Computed values

quartz (silica) (P3₂21), Al-Hf pair (AlSi–HfSi)
functional: PBE0
remark: the host may rearrange around Al_Si–Hf_Si(+1)
binding energy of the complex (Al_Si[+] + Hf_Si[0] ⇌ (Al_Si-Hf_Si)[+], isolated defects minus complex): 0.06 eV

rutile GeO2 (P42/mnm), Ga on Ge's site next to N on O's site
functional: PBE0
binding energy of the complex (Ga_Ge[−] + N_O[0] ⇌ (Ga_Ge-N_O)[−], isolated defects minus complex): -0.17 eV
binding energy of the complex (Ga_Ge[−] + N_O[−] ⇌ (Ga_Ge-N_O)[2−], isolated defects minus complex): -0.84 eV

monoclinic HfO2 (P21/c), Sn on Hf's site next to interstitial Cu
functional: r²SCAN
binding energy of the complex (Sn_Hf[0] + Cuᵢ[3+] ⇌ (Sn_Hf-Cuᵢ)[3+], isolated defects minus complex): 0.13 eV
binding energy of the complex (Sn_Hf[0] + Cuᵢ[2+] ⇌ (Sn_Hf-Cuᵢ)[2+], isolated defects minus complex): 0.07 eV
binding energy of the complex (Sn_Hf[0] + Cuᵢ[+] ⇌ (Sn_Hf-Cuᵢ)[+], isolated defects minus complex): 0.05 eV
binding energy of the complex (Sn_Hf[2−] + Cuᵢ[+] ⇌ (Sn_Hf-Cuᵢ)[−], isolated defects minus complex): 0.88 eV

corundum (aluminum oxide), Hf-La pair (HfAl–LaAl)
functional: HSE06
remark: some electrons of Hf_Al–La_Al(-2) may be the host's own; the host may rearrange around Hf_Al–La_Al(-2); some electrons of Hf_Al(-2) may be the host's own
binding energy of the complex (Hf_Al[2−] + La_Al[0] ⇌ (Hf_Al-La_Al)[2−], isolated defects minus complex): 0.78 eV

BN (F-43m), Mg on B's site next to a vacancy of B
functional: HSE06
remark: Mg_B–v_B can rearrange into a lower defect
binding energy of the complex (Mg_B[−] + V_B[0] ⇌ (Mg_B-V_B)[−], isolated defects minus complex): 0.10 eV
binding energy of the complex (Mg_B[−] + V_B[−] ⇌ (Mg_B-V_B)[2−], isolated defects minus complex): -0.22 eV
binding energy of the complex (Mg_B[−] + V_B[2−] ⇌ (Mg_B-V_B)[3−], isolated defects minus complex): -0.22 eV

bixbyite indium(III) oxide, vacancy-F pair (V_In–Fᵢ)
functional: HSE06
remark: v_In–F_i(0) can rearrange into a lower defect; the host may rearrange around v_In–F_i(0); v_In–F_i can rearrange into a lower defect; v_In(+2) can rearrange into a lower defect; the host may rearrange around v_In(+2); F_i(+1) can rearrange into a lower defect; F_i can rearrange into a lower defect
binding energy of the complex (Fermi level at the host's own trapped hole's level, isolated defects minus complex): -0.15 eV

monoclinic zirconium dioxide (P2₁/c), Ca-Ge pair (CaZr–GeZr)
functional: HSE06
remark: the host may rearrange around Ca_Zr–Ge_Zr(0); the host may rearrange around Ca_Zr(0)
binding energy of the complex (Fermi level at the host's own trapped hole's level, isolated defects minus complex): 0.52 eV
binding energy of the complex (neutral pair from neutral constituents, isolated defects minus complex): 0.93 eV

wurtzite AlN (P63mc), Hf on Al's site next to Mg on Al's site
functional: PBE0
binding energy of the complex (Hf_Al[+] + Mg_Al[0] ⇌ (Hf_Al-Mg_Al)[+], isolated defects minus complex): 0.17 eV
binding energy of the complex (Hf_Al[+] + Mg_Al[−] ⇌ (Hf_Al-Mg_Al)[0], isolated defects minus complex): 0.62 eV
binding energy of the complex (Hf_Al[0] + Mg_Al[−] ⇌ (Hf_Al-Mg_Al)[−], isolated defects minus complex): 0.18 eV